DFT results

bare Mo(110) surface, surface Mo atom (bonded to 10 Mo, and to 2 C and W of the adsorbate; 0.1 Å above the adsorbate-free surface's top heavy atom) beside the adsorbed product of the step W(CO)6 → W(CO)5* + CO*, at a coverage of 0.89/nm²; RPBE ΔSCF on r²SCAN+rVV10 geometries (remark: its lab check passed, but had no case like this; the product may have lower forms); Mo 3d5/2 XPS peak position on a Fermi-referenced binding-energy scale calibrated with one measured line: 227.82 eV; Mo 3d5/2 binding energy shift relative to the substrate peak: -0.08 eV